Calculated properties

Task: estimate the AMSET without the carriers' screening of phonons (r2SCAN's bands fitted to HSE06's, with spin-orbit coupling) result for Ag1 In1 Te4 Zn2 in #121 (temperature: 900, bands: hse06, carriers: electrons, doping: 19).
Answer: share of polar phonons in the pure crystal's scattering of electrons at 900 K 91 %, rate at which polar phonons scatter electrons in the pure crystal at 900 K 61.6 per ps, conductivity with 10¹⁹ electrons per cm³ at 900 K by AMSET 199 S/cm and Seebeck coefficient with 10¹⁹ electrons per cm³ at 900 K by AMSET -176 μV/K

Q: What does AMSET without the carriers' screening of phonons (r2SCAN's bands fitted to HSE06's, with spin-orbit coupling) give for CuTaWSe4 in Pmn21 (temperature: 600, bands: hse06, carriers: holes, doping: 19)?
A: The Seebeck coefficient with 10¹⁹ holes per cm³ at 600 K by AMSET is 370 μV/K, the peak power factor with holes at 600 K by AMSET is 39.3 μW/(cm K²), the peak power factor with holes at 600 K by AMSET along the best axis is 57.6 μW/(cm K²), the ratio of the best axis's peak power factor with holes at 600 K by AMSET to the worst axis's at that doping is 4.3 and the peak figure of merit with holes at 600 K for an assumed lattice is 1.18.

Q: What does r2SCAN+rVV10 give for a (010)-oriented surface of K4 Pd2 Po1 S1 Se2 in #25?
A: The surface energy is 0.70 J/m².

Task: estimate the r2SCAN result for Ag3 Na1 S8 Sc4 in #166.
Answer: volume 19.5 Å³ per atom

Task: estimate the r2SCAN's bands fitted to HSE06's (without spin-orbit coupling) result for Cs2 Na1 Ni3 Rh1 Te6 in #166 (temperature: 300, bands: hse06, carriers: holes, doping: 19).
Answer: band gap of the bands used, in HSE06 1.05 eV

Q: What does r2SCAN+rVV10 give for Mg2 Sb2 Sn1 in #164?
A: The formation energy is -0.28 eV per atom.

Q: What does r2SCAN give for Au5 Na3 S4 in #37?
A: The density is 7.12 g/cm³, the energy above competing phases is 2 meV/atom and the cohesive energy is 3.30 eV/atom.

Task: estimate the HSE06 result for B1 CdO.
Answer: calculated least direct gap 2.27 eV, calculated band gap with spin-orbit coupling 0.88 eV, density 8.18 g/cm³ and energy above competing phases -302 meV/atom
In the lab, CdO (Fm-3m) shows a smallest direct gap of 2.29 eV (polycrystal, optical, degenerate n-type, annealed at 1000 C, Burstein-shifted, photocurrent spectroscopy), an optical gap of 2.2 eV and a density of 8.15 g/cm³ (293 K, crystalline).